Crystal & Symmetry & Case & Method & Result \\
\hline
As1 Cu1 P1 Y1 & P4/nmm & - & PET-OMAD-S (machine-learned potential) & ΔH$_{f}$ -0.96 eV atom⁻¹ \\
C6 Mo1 Si2 Ti3(100) slab & C2 & film thickness 4.8 Å & PET-OMAD-S (machine-learned potential) & surface formation energy 1.75 J/m² \\
Ge1 S1 Se1 & I2$_{1}$2$_{1}$2$_{1}$ & - & PET-OMat-S (machine-learned potential) & G$_{H}$ 10.45 GPa; Young's modulus (Voigt–Reuss–Hill average) 25.60 GPa; maximum zone-centre vibrational frequency of the computational cell 363.8 1/cm; excess enthalpy over a mechanical mixture of I$\bar{4}$2d GeSe$_{2}$ and I$\bar{4}$2d GeS$_{2}$ 3.463 meV atom⁻¹ \\
ordered Sb$_{2}$S$_{1.5}$Te$_{1.5}$(010) slab & C2/m & film thickness 8.2 Å & PET-OMat-S (machine-learned potential) & surface formation energy 0.11 J/m² \\